HSE06 on r²SCAN+rVV10 geometries predicts that orthorhombic antipolar Hf0.5Zr0.5O2 (space group No. 61, Pbca) containing antimony on 18.8% of its cation sites and charge-balancing oxygen vacancies on 4.69% of its O sites (no applied stress, one SQS realization with cell contents Hf13Zr13Sb6O61) (remark: not checked against measurements; the antipolar phase is strongly distorted) has an energy relative to the polar Pca21 phase of 24.1 meV per formula unit. GGA-PBEsol gives orthorhombic antipolar ZrO2 (space group No. 61, Pbca) containing cobalt on 3.12% of its cation sites and charge-balancing oxygen vacancies on 1.56% of its O sites (no applied stress, one SQS realization with cell contents Zr31CoO63) (remark: not checked against measurements) an energy relative to the polar Pca21 phase of -8.0 meV per formula unit. r²SCAN predicts that P21/c-phase ZrO2 doped with yttrium (6.25% of cations), with oxygen vacancies on 1.56% of oxygen sites for charge compensation and on another 3.12% without compensation (no applied stress, one SQS realization with cell contents Zr30Y2O61) (remark: not checked against measurements) has an energy relative to the polar Pca21 phase of -30.6 meV per formula unit. HSE06 on r²SCAN+rVV10 geometries predicts that orthorhombic antipolar Hf0.5Zr0.5O2 (space group No. 61, Pbca) containing samarium on 18.8% of its cation sites and charge-balancing oxygen vacancies on 4.69% of its O sites (no applied stress, one SQS realization with cell contents Hf13Zr13Sm6O61) (remark: not checked against measurements; the polar phase is strongly distorted; a more distorted form of the stress-free polar phase is lower; the antipolar phase is strongly distorted) has an energy relative to the polar Pca21 phase of -17.2 meV per formula unit. LDA gives antipolar orthorhombic (Pbca) ZrO2 with Sn on 6.25% of the cation sites and uncompensated vacancies on 1.56% of the O sites (stress-free, one quasi-random Zr30Sn2O63 cell) (remark: not checked against measurements) an energy relative to the polar Pca21 phase of -8.4 meV per formula unit. r²SCAN+rVV10 predicts that antipolar orthorhombic (Pbca) HfO2 with La on 6.25% of the cation sites and compensating vacancies on 1.56% of the O sites, with the dopants filling adjacent cation planes in turn, normal to the polar phase's c axis (Hf30La2O63 periodic cell, no epitaxial constraint, relaxed lattice) (remark: not checked against measurements) has an energy relative to the polar Pca21 phase of -16.7 meV per formula unit. HSE06 on r²SCAN+rVV10 geometries predicts that tetragonal (P42/nmc) Hf0.5Zr0.5O2 with La on 6.25% of the cation sites and compensating vacancies on 1.56% of the O sites (stress-free, one quasi-random Hf15Zr15La2O63 cell) (remark: the same calculation in r2SCAN+rVV10 missed its lab check; the tetragonal cell is distorted, and is tetragonal only on average) has an energy relative to the polar Pca21 phase of 16.8 meV per formula unit. r²SCAN predicts that antipolar orthorhombic (Pbca) ZrO2 with La on 6.25% of the cation sites and compensating vacancies on 1.56% of the O sites, with the dopants filling adjacent cation planes in turn, normal to the polar phase's b axis (stress-free, Zr30La2O63 cell) (remark: not checked against measurements) has an energy relative to the polar Pca21 phase of -7.9 meV per formula unit. LDA predicts that monoclinic Hf0.5Zr0.5O2, space group P21/c, doped with erbium (18.8% of cation sites) and containing 4.69% compensating oxygen vacancies (no applied stress, one SQS realization with cell contents Hf13Zr13Er6O61) (remark: not checked against measurements; the polar phase is strongly distorted; a more distorted form of the stress-free polar phase is lower) has an energy relative to the polar Pca21 phase of -8.8 meV per formula unit. HSE06 on r²SCAN+rVV10 geometries predicts that P42/nmc tetragonal HfO2, Cd on 9.38% of cation sites, compensating O vacancies on 4.69% of O sites (no applied stress, one SQS realization with cell contents Hf29Cd3O61) (remark: the same calculation in r2SCAN+rVV10 missed its lab check; the tetragonal cell is distorted, and is tetragonal only on average) has an energy relative to the polar Pca21 phase of -12.3 meV per formula unit. GGA-PBEsol gives tetragonal (P42/nmc) HfO2 with Sn on 3.12% of the cation sites and uncompensated vacancies on 1.56% of the O sites (stress-free, one quasi-random Hf31SnO63 cell) (remark: the same calculation in r2SCAN+rVV10 missed its lab check) an energy relative to the polar Pca21 phase of 58.9 meV per formula unit. r²SCAN+rVV10 gives monoclinic ZrO2 (P21/c) alloyed with In and Ta at 3.12% and 3.12% of the metal sites, respectively (no applied stress, one SQS realization with cell contents Zr30InTaO64) (remark: not checked against measurements) an energy relative to the polar Pca21 phase of -31.9 meV per formula unit. LDA predicts that monoclinic Hf0.5Zr0.5O2, space group P21/c, doped with cadmium (6.25% of cation sites) and containing 3.12% compensating oxygen vacancies (no applied stress, one SQS realization with cell contents Hf15Zr15Cd2O62) (remark: not checked against measurements) has an energy relative to the polar Pca21 phase of -37.7 meV per formula unit. r²SCAN+rVV10 gives tetragonal (P42/nmc) HfO2 with Pb on 6.25% of the cation sites and compensating vacancies on 3.12% of the O sites (stress-free, one quasi-random Hf30Pb2O62 cell) (remark: this method missed its lab check; the tetragonal cell is distorted, and is tetragonal only on average) an energy relative to the polar Pca21 phase of 21.9 meV per formula unit. HSE06 on r²SCAN+rVV10 geometries gives antipolar orthorhombic (Pbca) Hf0.5Zr0.5O2 with Sr on 6.25% of the cation sites and compensating vacancies on 3.12% of the O sites (stress-free, one quasi-random Hf15Zr15Sr2O62 cell) (remark: not checked against measurements) an energy relative to the polar Pca21 phase of -16.6 meV per formula unit. r²SCAN gives orthorhombic antipolar HfO2 (space group No. 61, Pbca) containing beryllium on 3.12% of its cation sites and charge-balancing oxygen vacancies on 1.56% of its O sites (no applied stress, one SQS realization with cell contents Hf31BeO63) (remark: not checked against measurements) an energy relative to the polar Pca21 phase of -7.9 meV per formula unit. LDA gives tetragonal (P42/nmc) ZrO2 co-doped with 3.12 at.% Gd and 3.12 at.% Ta (cation basis) (no applied stress, one SQS realization with cell contents Zr30GdTaO64) (remark: the same calculation in r2SCAN+rVV10 missed its lab check) an energy relative to the polar Pca21 phase of 8.0 meV per formula unit. GGA-PBEsol gives monoclinic (P21/c) Hf0.5Zr0.5O2 with Ge on 6.25% of the cation sites and uncompensated vacancies on 1.56% of the O sites (stress-free, one quasi-random Hf15Zr15Ge2O63 cell) (remark: not checked against measurements) an energy relative to the polar Pca21 phase of -49.3 meV per formula unit. r²SCAN gives the non-polar Pbcn phase of HfO2 with 6.25% of the cations replaced by Co and 3.12% of the O sites vacant for charge compensation (no applied stress, one SQS realization with cell contents Hf30Co2O62) (remark: not checked against measurements) an energy relative to the polar Pca21 phase of 52.4 meV per formula unit. LDA predicts that antipolar orthorhombic (Pbca) ZrO2 with La on 6.25% of the cation sites and compensating vacancies on 1.56% of the O sites (stress-free, one quasi-random Zr30La2O63 cell) (remark: not checked against measurements) has an energy relative to the polar Pca21 phase of -6.1 meV per formula unit. LDA gives antipolar orthorhombic (Pbca) HfO2 with Zr on 75% of the cation sites, with the dopants filling adjacent cation planes in turn, normal to the polar phase's a axis (Zr24Hf8O64 periodic cell, no epitaxial constraint, relaxed lattice) (remark: not checked against measurements) an energy relative to the polar Pca21 phase of -14.6 meV per formula unit. r²SCAN+rVV10 gives monoclinic (P21/c) ZrO2 with Ge on 3.12% of the cation sites and uncompensated vacancies on 3.12% of the O sites (stress-free, one quasi-random Zr31GeO62 cell) (remark: not checked against measurements) an energy relative to the polar Pca21 phase of -24.8 meV per formula unit. HSE06 on r²SCAN+rVV10 geometries predicts that antipolar orthorhombic (Pbca) ZrO2 with In on 12.5% of the cation sites and Ta on 12.5% of the cation sites (stress-free, one quasi-random Zr24In4Ta4O64 cell) (remark: not checked against measurements) has an energy relative to the polar Pca21 phase of -4.7 meV per formula unit. HSE06 on r²SCAN+rVV10 geometries gives monoclinic (P21/c) Hf0.5Zr0.5O2 with Er on 6.25% of the cation sites and compensating vacancies on 1.56% of the O sites (stress-free, one quasi-random Hf15Zr15Er2O63 cell) (remark: not checked against measurements) an energy relative to the polar Pca21 phase of -59.1 meV per formula unit. r²SCAN predicts that orthorhombic antipolar HfO2 (space group No. 61, Pbca) containing boron on 12.5% of its cation sites and charge-balancing oxygen vacancies on 3.12% of its O sites (no applied stress, one SQS realization with cell contents Hf28B4O62) (remark: not checked against measurements) has an energy relative to the polar Pca21 phase of -10.8 meV per formula unit. LDA predicts that monoclinic HfO2 (P21/c) alloyed with Sc and Nb at 6.25% and 6.25% of the metal sites, respectively (no applied stress, one SQS realization with cell contents Hf28Sc2Nb2O64) (remark: not checked against measurements) has an energy relative to the polar Pca21 phase of -49.9 meV per formula unit. r²SCAN+rVV10 gives non-polar orthorhombic (Pbcn) HfO2 with Pb on 9.38% of the cation sites and compensating vacancies on 4.69% of the O sites (stress-free, one quasi-random Hf29Pb3O61 cell) (remark: not checked against measurements) an energy relative to the polar Pca21 phase of 72.9 meV per formula unit. LDA gives Ge-doped monoclinic ZrO2 (P21/c, 12.5% of cation sites) with the dopants successively filling adjacent cation planes perpendicular to the a axis of the polar phase (Zr28Ge4O64 periodic cell, no epitaxial constraint, relaxed lattice) (remark: not checked against measurements) an energy relative to the polar Pca21 phase of -22.1 meV per formula unit. r²SCAN+rVV10 gives monoclinic HfO2, space group P21/c, doped with ytterbium (6.25% of cation sites) and containing 1.56% compensating oxygen vacancies (no applied stress, one SQS realization with cell contents Hf30Yb2O63) (remark: not checked against measurements) an energy relative to the polar Pca21 phase of -37.3 meV per formula unit. r²SCAN gives ZrO2, tetragonal, S.G. P42/nmc, 25% of cation sites occupied by Ce (no applied stress, one SQS realization with cell contents Zr24Ce8O64) (remark: the same calculation in r2SCAN+rVV10 missed its lab check; the polar phase is strongly distorted) an energy relative to the polar Pca21 phase of -10.1 meV per formula unit. r²SCAN+rVV10 predicts that Pbcn-HfO2 containing 6.25 at.% Ta (cation basis) and 3.12 at.% N (anion basis) (no applied stress, one SQS realization with cell contents Hf30Ta2O62N2) (remark: not checked against measurements) has an energy relative to the polar Pca21 phase of 53.9 meV per formula unit. GGA-PBEsol predicts that Ti:Hf0.5Zr0.5O2 in the antipolar Pbca phase, 25 cation% Ti (no applied stress, one SQS realization with cell contents Hf12Zr12Ti8O64) (remark: not checked against measurements) has an energy relative to the polar Pca21 phase of -5.8 meV per formula unit.